[r²SCAN+U] triclinic K₂Cu₃Ge₅O₁₄ [#2] (remark: with a line 98% as strong at 463 cm⁻¹): position of the strongest IR band = 780 1/cm
[r²SCAN+U] monoclinic CuTi₂O₂(PO₄)₂ [#14] (remark: with a line 82% as strong at 1004 cm⁻¹): position of the strongest IR band = 662 1/cm
[r²SCAN+U] tetragonal CrTaO₄ [#109] (remark: with a line 92% as strong at 414 cm⁻¹): position of the strongest IR band = 530 1/cm
[r²SCAN+U] orthorhombic YCrO₃ (remark: with a line 97% as strong at 406 cm⁻¹): position of the strongest IR band = 466 1/cm
[r²SCAN+U] orthorhombic TbCrGeO₅ [#55] (remark: with a line 90% as strong at 533 cm⁻¹): position of the strongest IR band = 477 1/cm